First-principles data

## BaSrSbF (space group P4/nmm, no. 129)
PET-MAD-S 1.6 (machine-learned potential) results
Hill shear modulus: 12.53 GPa
E_Hill: 33.33 GPa
elastic constant C11: 51.70 GPa
elastic constant C12: 20.08 GPa
elastic constant C13: 23.84 GPa
elastic constant C33: 55.81 GPa

## HgZn3Se2Te2 (space group R3m)
DFT-PBEsol results
Hill shear modulus: 20.42 GPa
E_Hill: 54.17 GPa
elastic constant C11: 80.87 GPa
elastic constant C12: 36.18 GPa
elastic constant C13: 34.27 GPa
elastic constant C33: 97.45 GPa

## CuAl₂PS₂ (space group I4̄m2, no. 119)
PET-OMat-S (machine-learned potential) results
Hill shear modulus: 37.50 GPa
E_Hill: 97.44 GPa
elastic constant C11: 145.1 GPa
elastic constant C12: 36.53 GPa
elastic constant C13: 63.64 GPa
elastic constant C33: 110.8 GPa

## NbIO₄F₂ (space group P1, no. 1)
HSE06+D3(BJ) results
Hill shear modulus: 24.38 GPa
E_Hill: 54.81 GPa
frequency of the highest optical mode at Γ in the computed cell: 970.6 cm⁻¹
ν_H: 0.124
longitudinal wave speed c_L in a polycrystal: 3.546 km/s
polycrystalline shear wave velocity: 2.323 km/s